Within HSE06, In-site Sn with added H close to the a-HfO2/a-In3GaZn2O8 interface (at a depth of 6.6 Å in amorphous In3GaZn2O8 from interface 1) (remark: one site in one model; shallow levels aren't counted) is found to have a stable charge state across the a-In3GaZn2O8 band gap of 2 e.
Within HSE06 ΔSCF on r2SCAN geometries, an O atom (neighbours Ga at 1.87 Å (which has 5 O), Ga at 1.89 Å (4 O), Zn at 2.00 Å (4 O), In at 2.24 Å (6 O)) in amorphous InGaZnO4 quenched at 3 K/ps (non-defective cell, melt-quench realization 8) (remark: not checked against measurements; a learned potential made the glass) is found to have an O 1s core-level shift (CLS) from the mean O binding energy in the pristine film of 0.84 eV.
SiHMe3 adsorbed on Si(100)-(2×1), with one Cl on each dimer atom (undissociated, 0.85 molecules/nm²) was studied in HSE06-D3//r2SCAN+rVV10 (remark: not checked against measurements), where its E_slab+ads − E_slab − E_ads,free equals -0.32 eV.
Within RPBE//rev-vdW-DF2, Ru(cyclo[C(CHCH3)CHCHCHCH]) adsorbed on Al-terminated RuAl(100) (remark: the same calculation in rev-vdW-DF2 missed its lab check) is found to have a ΔEf (vs. Ru(s), CH4(g), H2(g)) of 8.20 eV.